We ran r2SCAN ΔSCF on r2SCAN+rVV10 geometries on a surface Zn atom (bonded to 2 O and 3 F; 2.5 Å below the adsorbate-free surface's top heavy atom) beside reacted InMe3 (split into C2H6In (on F and O) and CH3 (on Zn)) on fluorinated hexagonal (wurtzite) ZnO(10-10) with a surface F density of 11.9 nm⁻² (adsorbed at an areal density of 0.75/nm²) (remark: its lab check passed, but had no case like this; the surface is metastable, as it has a lower form; its calibration, in a metal, may not carry over; other products may be lower) and found that its Zn 2p3/2 core ionization energy (relative to the vacuum level of the surface with no adsorbate, calibrated using one experimental peak) is 1028.43 eV.